Relaxed structures from a DFT study of the reaction NH3* → NH2* + H* on Si-terminated NbSi2(10-12) precovered with 5.9 N per nm²

They can include metastable forms and reference structures, such as a clean host or a free molecule. Learned potentials proposed many of the starting structures, and made any amorphous part.

A slab (N9Nb27Si60), relaxed in rev-vdW-DF2 with the first 45 atoms held:
96
Lattice="14.3393 0 0 -4.658 10.7008 0 0 0 22.5" pbc="T T F"
Si 10.837 1.617 6
Si 6.56 2.243 6.037
Si -0.275 5.184 6
Si 9.787 5.81 6.037
Si 2.952 8.751 6
Si -1.325 9.377 6.037
Si 13.782 0.504 6.487
Si 2.67 4.071 6.487
Si 5.897 7.638 6.487
Nb 8.364 0.541 6.881
Si 4.105 1.081 6.863
Nb 11.592 4.108 6.881
Si 7.332 4.648 6.863
Nb 0.479 7.674 6.881
Si 10.559 8.215 6.863
Nb 0.284 2.986 7.313
Nb 3.511 6.553 7.313
Nb 6.738 10.12 7.313
Nb 1.702 0.082 7.744
Nb 4.929 3.648 7.744
Nb 8.156 7.215 7.744
Si 9.119 3.031 7.763
Si -1.993 6.598 7.763
Si 1.234 10.165 7.763
Si 12.238 1.901 8.138
Si 1.126 5.468 8.138
Si 4.353 9.035 8.138
Si 6.803 2.023 8.588
Si 2.526 2.649 8.626
Si 10.03 5.59 8.588
Si 5.753 6.216 8.626
Si -1.082 9.157 8.588
Si 8.981 9.783 8.626
Si 9.748 0.911 9.076
Si -1.364 4.478 9.076
Si 1.863 8.045 9.076
Nb 4.331 0.947 9.47
Si 0.071 1.487 9.451
Nb 7.558 4.514 9.47
Si 3.298 5.054 9.451
Nb 10.785 8.081 9.47
Si 6.525 8.621 9.451
Nb 10.589 3.393 9.901
Nb -0.523 6.96 9.901
Nb 2.704 10.526 9.901
Nb 12.001 0.496 10.322
Si 5.127 3.461 10.338
Nb 0.856 4.046 10.29
Si 8.323 7.036 10.313
Si -2.796 10.57 10.33
Nb 4.136 7.622 10.36
Si 8.243 2.245 10.679
Si 11.467 5.831 10.691
Si 0.328 9.405 10.724
Si 2.759 2.476 11.173
Si 12.802 3.005 11.173
Si 1.695 6.576 11.222
Si 9.21 9.552 11.234
Si 4.937 10.196 11.184
Si 6.012 6.015 11.257
Si 9.045 4.927 11.518
Si -2.088 8.461 11.621
Si 5.688 1.266 11.674
Nb 6.772 8.551 12.047
Nb 0.305 1.292 12.112
Si 10.394 1.988 12.115
Nb 3.569 4.914 12.051
Si -0.739 5.565 12.14
Si 2.495 9.013 12.126
Nb 9.871 7.3 12.437
Nb 3.267 0.249 12.47
Nb 6.543 3.748 12.704
Si 11.971 0.31 12.947
Nb 7.906 0.957 12.887
Si 0.656 3.76 12.874
Nb 11.14 4.493 12.909
Nb 0.116 7.954 12.909
Si 4.317 7.612 13.042
Si 7.555 6.406 13.22
N 4.804 3.681 13.431
N 1.536 0.344 13.532
Si -3.902 9.53 13.548
Si 1.019 10.331 13.615
Si 3.353 2.792 13.709
Si 5.209 10.122 13.749
Si 12.962 2.792 13.754
N 2.117 4.203 13.755
N 3.659 6.273 13.804
N 13.206 1.078 13.854
N 7.869 2.588 13.936
Si 1.966 6.074 13.939
N 10.942 6.253 13.91
N 5.528 8.433 13.915
Si -2.202 7.503 13.982
Si 8.844 3.99 14.199
N 7.475 5.087 14.267
